Calculated properties

Crystal	System	Functional	Remark	Initial-state O 1s binding-energy shift (relative to its element's mean in the defect-free film) [eV]	Initial-state O 1s binding-energy shift (relative to the same atom without the defect) [eV]
amorphous InGaZnO4	O atom (bonded to 2 In and 1 Ga; 3.57 Å from the defect) at an O vacancy (charge 0; the missing O was bonded to 2 In and 1 Ga; nearest metals Ga at 1.7 Å, In at 1.9 Å, In at 2.7 Å, In at 3.5 Å and In at 3.6 Å)	DFT-r2SCAN	not checked against measurements; a learned potential made the glass; with the core hole its sign may differ	0.03	0.04